Within ωB97M-V//r2SCAN+rVV10, the reaction HfCp(NMe2)3 → Hf(C5H5)(NMe2)2* + NMe2* (HfCp(NMe2)3 = (cyclopentadienyl)tris(dimethylamido)hafnium) on bare a-HfO₂ (simulation cell cross-section 1.19 nm²) (remark: r2SCAN+rVV10 missed its lab check on barriers; one patch of a glass that a learned potential made) is found to have a transition-state level, with the zero of energy at the separated reactants of -3.22 eV. Within transition-state theory on optB88-vdW//r2SCAN+rVV10, the reaction Co(C5H5)* + H2 → CoH(C5H5)* + H* (with that H on an atom that held the fragment) on methylated amorphous SiO2 (a model of SiOCH), with 2.8 Si-CH3 and 1.4 OH per nm², carrying the product of O-H* + CoCp2 → O-Co(C5H5)* + CpH (1.45 nm² supercell, gas pressure 10 Pa) (remark: not checked against measurements; a spin crossing wasn't calculated; one patch of a glass that a learned potential made; the precursor's own reaction is doubtful; the slab may have a lower form; with estimated vibrations) is found to have a lg(k/s⁻¹) for the reaction starting from the adsorbed state, 250 °C of 5.6. The reaction C6H5S* + H2 → PhSH + H* at a full inhibitor layer of benzenethiol (bound by PhSH → C6H5S* + ½ H2; 2.8 per nm²) on clean (100) surface of TiN (1.78 nm² supercell, gas pressure 10 Pa) was studied in transition-state theory on optB88-vdW//r2SCAN+rVV10 (remark: r2SCAN+rVV10 missed its lab check on layers' densities and losses; other bonds change too; the loss may only thin the layer), where its log10 of the site-normalised net rate (s⁻¹) at 150 °C, parallel reactions not considered equals -19.3, its log10 of the site-normalised net rate (s⁻¹) at 250 °C, parallel reactions not considered equals -14.1, its log10 of the site-normalised net rate (s⁻¹) at 350 °C, parallel reactions not considered equals -10.6 and its log10 of the site-normalised net rate (s⁻¹) at 450 °C, parallel reactions not considered equals -8.0. MoCl5 adsorbed on a full inhibitor layer of aniline (bound by aniline → C6H6N* + ½ H2; 2.7 per nm²), less one molecule per cell, on clean W(110) surface (simulation cell cross-section 1.48 nm²) was studied in optB88-vdW//r2SCAN+rVV10 (remark: not checked against measurements), where its adsorption energy of the intact molecule, negative when bound equals -4.56 eV.